Computed values

| compound | space group | case | theory | remark | E$_f$ [eV] |
|---|---|---|---|---|---|
| HgZn$_5$S$_6$ | P3m1 | neutral S interstitial, 48-atom supercell, elemental reference states | HSE06 | doubtful: it includes the strain energy of another functional's geometry | 2.29 |